Simulation summary

initially clean Mo(100) surface with F at a coverage of 20.2 × 10¹⁴ cm⁻², recoil ejection of F from the surface, outward normal impulse on an outermost fluorine atom bound to 1 surface molybdenum atom, recoil energy 6.081 eV, one trajectory in a 0.79 nm² simulation cell at 0 K by r2SCAN molecular dynamics -> upward displacement of the F atom at 7.1 fs 0.54 Å, upward displacement of the F atom at 15.41 fs 1.06 Å, upward displacement of the F atom at 25.5 fs 1.57 Å, upward displacement of the F atom at 37.41 fs 2.06 Å, upward displacement of the F atom at 50.8 fs 2.54 Å